DFT results

DFT (PBE) gives a (110) film of Ni (about 9 Å thick, with Pt for the outermost Ni) a DOS near EF (about ±0.2 eV) of 1.735 states/eV per atom, an electron spin polarization in an energy window around EF of -60.35 % and a highest spin magnetic moment among all atomic sites of 0.721 Bohr magnetons.
DFT (PBE) predicts that a neutral Ge vacancy (9-fold site) in Ta5Ge3 (Fmmm) (32-atom cell) (remark: doubtful: the average over energy may be far from the value at the Fermi level itself, and can even change the other way) has a DOS near EF (about ±0.4 eV) of 0.367 states/eV per atom.
DFT-LDA predicts that orthorhombic Hg2SeTe(110) (Pmc2_1) (3.9 Å thick film) has a conduction band minimum below the vacuum level of 4.50 eV.
PET-OMat-S (machine-learned potential) predicts that a (11-20) slab of rhombohedral FePt intermetallic (R-3m) (6.7 Å thick film) has a surface formation energy of 2.10 J/m^2.
DFT-LDA gives trigonal potassium bismuth tin sulfide (K2Bi2SnS6) (P-31m) (remark: doubtful) a me* of 0.74 m0.
DFT (PBEsol) gives trigonal Na12Zn2SeS7 (P3m1) a volume per atom of 21.5 Å³ per atom.
r2SCAN meta-GGA gives IrTeSe (Cm) a mean nearest-neighbour (NN) distance of tellurium for a coordination number of 3 of 2.619 Å and a mean nearest-neighbour (NN) distance of selenium for a coordination number of 3 of 2.555 Å.
DFT (PBEsol) gives SiGe3O8 (C2) a calculated density of 3.512 g/cm^3, an average distance from each atom to its closest neighbor of 1.700 Å, a cell length a of 7.067 Å, a b lattice parameter of 7.058 Å, a lattice parameter c of 7.091 Å and a ∠(a, c) of the conventional cell of 90.05 degrees.
SCAN predicts that Sb-site Ti (site 2 of 3) in a sheet of BiSb3Se2Te4 (1-in-6 replacement) has a total spin moment per cell of 1 Bohr magnetons and a highest spin magnetic moment among all atomic sites of 0.806 Bohr magnetons.
DFT-LDA gives BaSrZrTiO6 (F-43m) a formation energy per atom of -3.62 eV/atom.
HSEsol gives a two-dimensional crystal of Al3BN4 a conduction band minimum below the vacuum level of 2.12 eV.
r2SCAN meta-GGA gives tetragonal InBiGaAlSb4(100) (I-4) (15.9 Å thick film) (remark: doubtful: it includes the strain energy of another functional's geometry) a surface formation energy of 0.35 J/m^2.
HSE03 predicts that tetragonal RbKBrI(110) (P4/mmm) (14.1 Å thick film) has an IP of 6.39 eV.
DFT (PBE) predicts that the (100) surface of Ag (C2/m) (7.3 Å film) has an average distance from each atom to its closest neighbor of 2.864 Å, a film thickness t from the outermost nuclear positions of 5.707 Å and a smallest interatomic separation of 2.853 Å.
DFT (PBEsol) gives InGaN2 (P4/mmm) a mixing energy relative to GaN and InN in the Fm-3m structure of 117.8 meV/atom.
DFT (PBE) gives 2H-ZnSe(10-10) (10.4 Å thick film) a calculated band gap of 1.81 eV. Experimentally, bulk ZnSe (wurtzite, P63mc) has a band gap of 2.8 eV (0 K, direct).
DFT (PBEsol) gives trigonal WMoAl10 intermetallic (P312) a DOS near EF (about ±0.4 eV) of 0.200 states/eV per atom.
rSCAN gives Ge4STe3 (Pm) a calculated max. energy gap near EF of 0.349 eV and a calculated HOMO-LUMO energy gap ΔEHL of 0.349 eV.
r2SCAN meta-GGA gives a (110) slab of cubic RuCuAl intermetallic (F-43m) (6.0 Å thick film) a surface formation energy of 1.63 J/m^2.
LAK gives orthorhombic niobium tungsten molybdenum sulfide (NbWMo2S8) (Pmm2) a calculated band gap of 0.00 eV.
DFT (PBE) predicts that Zn substituting for Ga in GaAl3In2N6 (P3m1) (1 in 4) (remark: doubtful) has a total spin moment per cell of 0.246 Bohr magnetons and a highest spin magnetic moment among all atomic sites of 0.028 Bohr magnetons.
SevenNet-0+D3(BJ) (machine-learned potential) gives LuTlAsCl (R3m) a lowest zone-center optical phonon frequency (negative if imaginary) of 45.63 cm^-1.
DFT-LDA predicts that S substituting for As in chalcopyrite ZnGeAs2 (I-42d) (1 in 16) has a calculated HOMO-LUMO energy gap ΔEHL of 0.000 eV.
PBE+D3(BJ) predicts that a two-dimensional crystal of monoclinic VSnSSe3 (Cm) (2 monolayers) has a net magnetic moment μ of 0.14 μB/atom.
DFT (PBE) predicts that In substituting for Mo in a sheet of WMoTe4 (1 in 6) (remark: doubtful) has a workfunction of 4.61 eV.
DFT (PBEsol) gives a neutral vacancy on the N sublattice (site 3 of 3) in rhombohedral hafnium zirconium nitride (Hf2Zr2N3) (R3m) (28 atoms/cell) (remark: doubtful) a DOS near EF (about ±0.4 eV) of 0.468 states/eV per atom.
MACE-MPA-0 (machine-learned potential) gives rhombohedral Hg2AsI(11-20) (R3m) (8.9 Å thick film) a surface formation energy of 0.04 J/m^2.
r2SCAN meta-GGA predicts that a neutral Ga-on-Al antisite (site 2 of 2) in triclinic indium gallium aluminum nitride (In3GaAl2N6) (P1) (24 atoms/cell) has an average outward displacement of the defect's nearest neighbors of 0.050 Å and a maximum atomic displacement in the host lattice of 0.053 Å.
DFT (PBEsol) gives wurtzite CuCl(11-20) (P6_3mc) (7.4 Å thick film) an IP of 5.36 eV.
PBEsol+D3(BJ) predicts that zinc-blende GaAs(110) (8.0 Å thick film) (remark: doubtful: it includes the strain energy of another functional's geometry) has a surface formation energy of 0.99 J/m^2. In experiments on it, the surface energy is 0.76 J/m² ((110) face, fracture surface energy).
DFT-LDA predicts that trigonal CdHgSSe(11-20) (P3m1) (4.2 Å thick film) has an IP of 5.88 eV.
PBEsol+D3(BJ) gives a two-dimensional crystal of tetragonal SrSbSe2F (P4/nmm) (2 monolayers) a workfunction of 4.99 eV.